Computed values

With binary-encounter-Bethe (BEB) theory on Hartree-Fock orbitals with an ωB97M-V threshold, we obtain for gaseous SbCl3(thf) (name: trichloro(tetrahydrofuran)antimony) (remark: not checked against measurements) a Maxwellian EII rate coefficient at kT_e = 2 eV of 4e-16 m³/s, a Maxwellian EII rate coefficient at kT_e = 3 eV of 3.8e-15 m³/s, a Maxwellian EII rate coefficient at kT_e = 5 eV of 2.8e-14 m³/s and a Maxwellian EII rate coefficient at kT_e = 10 eV of 1.6e-13 m³/s.

With RPBE//r2SCAN+rVV10, we obtain for the removal of one surface atom as Al(g) on initially bare Al(100), after adsorbing 0.8 S per nm² (1.27 nm² cell) (remark: not checked against measurements; an upper bound) a minimum removal energy over the sites sampled, any ligands coming from the surface of 3.15 eV.

Calculations on the 10-cation-layer α-Ga2O3(10-10) slab (corundum, R-3c) in vacuum (5.0 x 5.0 x 13.4 Å reference cell for hkl, uncovered surfaces) with r2SCAN+rVV10 (remark: not checked against measurements) yield a cation interlayer distance d_1,2, counted from the surface and averaged over the two sides of the slab of 1.032 Å, a cation interlayer distance d_2,3, counted from the surface and averaged over the two sides of the slab of 1.669 Å, a cation interlayer distance d_3,4, counted from the surface and averaged over the two sides of the slab of 1.348 Å, a cation interlayer distance d_4,5, counted from the surface and averaged over the two sides of the slab of 1.492 Å and a cation interlayer distance d_5,6, counted from the surface and averaged over the two sides of the slab of 1.394 Å.

With r2SCAN on r2SCAN+rVV10 geometries, we obtain for an S atom (bonded to 2 O, and to Si of the surface) of intact adsorbed SO2 on clean C54-TiSi2(001) (coverage 0.64 × 10¹⁴ cm⁻²) (remark: the thin slab distorts; the surface is metastable, as it has a lower form; at best metastable, as a reacted form is lower) a Q_Bader of S (ground state) of 1.11 e, a S Bader charge (core-hole state, incl. hole charge) of 0.74 e and a core-hole-induced increase in the adsorbate's Bader electron count (overestimates CT) of 0.76.

Calculations on an O atom (bonded to 2 Ga and 1 Zn; 1.81 Å from the defect) at an O vacancy (charge +2; the missing O was bonded to 1 Ga and 2 Zn; nearest metals Ga at 1.9 Å, Zn at 2.6 Å, Zn at 3.0 Å, Ga at 3.0 Å and Zn at 3.6 Å) in a-GaZnO (Ga:Zn = 1:2) with HSE06 on r2SCAN geometries (remark: such values missed their lab check; a learned potential made the glass; the sign means little, as η is near 1) yield a ¹⁷O quadrupole coupling constant (C_Q) of 5.07 MHz.

Calculations on the recoil ejection of O from the surface of uncovered alpha-Al2O3(1-102) surface (O atom 0.92 Å below the topmost atom, with 4 O-Al bonds to the surface, recoil along the outward surface normal, 1.22 nm² cell, 0 K) with r2SCAN yield a mean O–Al anchoring bond length, pre-kick of 1.93 Å, a pre-kick Bader charge of the kicked O of -1.67 e and a mean partial charge from Bader analysis on the aluminum attached to it before momentum transfer of 2.50 e.

With PBEsol, we obtain for the band of the scissor of CH2 bonded to C and Mo (one mode per cell) at the reacting site after the step O-MoCl4* + BEt3 → O-MoEtCl3* + BEt2Cl (earlier: MoCl5 binds at O-H and loses Cl as HCl) on OH-terminated α-cristobalite SiO2(101) with 4.9 single Si-OH groups per nm² (1.6 nm² surface cell) (remark: such values missed their lab check in r2SCAN+rVV10; the product may have lower forms) a harmonic frequency ω of 1383 cm-1.

With r2SCAN+rVV10, we obtain for a substrate-free Hf0.5Zr0.5O2 film 6 cation layers thick, cut parallel to the (001) plane of the monoclinic P21/c crystal (planes alternating Hf and Zr, 2×1 in-plane supercell, unpassivated, 1 Mg substituting Hf plus 1 O vacancy per 53 Å² surface cell, dopants in the top cation layer at the lower-vacuum-level face of the undoped film) (remark: not checked against measurements) a ⟨ECoN⟩ of Mg of 3.9, an average nearest-neighbor bond length of Mg of 2.037 Å, an average Bader charge on the magnesium atoms of 1.69 e, a minimum distance r_min from Mg to the O vacancy site of 3.12 Å and a mean change of the bond vectors well away from the dopants of 0.01 Å.